DFT results

rev-vdW-DF2 gives the band of the antisymmetric deformation of SiH3 bonded to O (2 modes per cell) at the reacting site after the step O-H* + SiH3(NiPr2) → O-SiH3* + HNiPr2 on α-cristobalite SiO2(101) with 4.9 single silanols per nm² (1.6 nm² cell) (remark: not checked against measurements; another conformer than in r2SCAN+rVV10; the product may have lower forms) a per-cell infrared absorption intensity for light polarized normal to the surface of 1.3 km/mol.
rev-vdW-DF2 gives the band of the bend of SiH bonded to two Cl and Si (2 modes per cell) at the reacting site after the step SiHCl3(g) → SiHCl2* + Cl* (at two neighbouring top atoms (bare Si and bare Si)) on Si(111) covered with hydrogen except at the reacting site (A_cell = 1.2 nm²) (remark: not checked against measurements; the product may have lower forms) a per-cell infrared absorption intensity for light polarized normal to the surface of 52 km/mol.